Calculated properties

LuNbO4 [P-4m2] by DFT (PBEsol) (remark: doubtful) -> calculated band gap 1.72 eV
ScSbSeTe2 [P21/m], -4.5% biaxial strain in the (001) plane by TASK (remark: doubtful: the k-points may have missed a band edge, or a crossing of bands) -> calculated band gap 1.30 eV
ordered CdS0.5Se0.5 [P3m1] by HSE06@PBE -> calculated band gap 1.55 eV
As2KPd2 [P4/mmm] by DFT (PBE) -> formation energy from the elements -0.40 eV per atom